DFT results

PBEsol predicts that CdHgMg4S2Te3Se (space group Cm) (1 + 1 superlattice) has an average electron effective mass of 0.11 m_e.
LDA gives Cs2Al2BiAsH2 (space group P3m1, No. 156) (1/1 SL) an elastic tensor component C44 of 21.93 GPa, a Voigt-Reuss-Hill Poisson ratio ν_VRH of 0.254, a vL (polycrystal) of 3.478 km s⁻¹, a speed of sound (shear waves, polycrystal) of 1.998 km s⁻¹ and a θD from elastic constants of 224.2 K.
HSE06 gives ZrSnGe2O8 (space group Cmmm, No. 65) (2/2 SL) a computed energy band gap of 3.57 eV.
r²SCAN predicts that LaYAu2O4 (space group P-6m2, No. 187) (2/2 SL) has a ΔHf of -2.43 eV per atom.
WC gives Na2SrSeS (space group P-3m1, No. 164) (2/2 SL) a computed energy band gap of 2.39 eV.
r²SCAN predicts that ZrRhPdAg (space group Pmmm) has an a of 3.729 Å, a b lattice parameter of 4.058 Å, a c of 4.307 Å, a crystallographic density Dx of 10.41 g/cc, a mean nearest-neighbour (NN) spacing of 2.756 Å and a mean nearest-neighbour (NN) distance of zirconium for a coordination number of 12 of 2.854 Å.
r²SCAN gives AgCuCdSnSe2S2 (space group C2, No. 5) (1/1 SL) a mean nearest-neighbour (NN) distance of selenium for a coordination number of 4 of 2.582 Å and a mean nearest-neighbour (NN) distance of sulfur for a coordination number of 4 of 2.458 Å.
PBEsol predicts that La4Au3Ga (space group Pmm2, No. 25) has an atomic volume of 26.6 Å³/atom.
PBEsol predicts that SrSbO2Cl (space group P21/m, No. 11) has a ΔHf of -2.16 eV per atom.
PBEsol gives HfFeZn2Ag2 (space group Imm2, No. 44) (1/1 SL) a ΔHf of 0.09 eV per atom.
MACE-MPA-0+D3(BJ) (machine-learned potential) gives Ti2Fe3As2 (space group R3m, No. 160) a ΔHf of -0.58 eV per atom.
r²SCAN predicts that Sc2Ni8ZnAu (space group P-4m2) (1 + 1 superlattice) has an atomic volume of 12.7 Å³/atom.
vdW-DF3-opt2 predicts that Pd6SnPb (space group Fm-3m, No. 225) (1/1 SL) (remark: doubtful: it includes the strain energy of another functional's geometry) has a ΔHf of -0.40 eV per atom.
MVS gives Hf2CTe (space group R3m) a D(E) averaged from about 0.4 eV below to about 0.4 eV above EF of 0.164 states/eV per atom.
PBEsol predicts that MoRh2Al3 (space group P4/mmm, No. 123) has a ΔHf of -0.71 eV per atom.
PBEsol gives ordered Ba0.5Sr0.5AuSi (space group P-6m2, No. 187) (3/3 SL) a D(E) averaged from about 0.4 eV below to about 0.4 eV above EF of 0.600 states/eV per atom.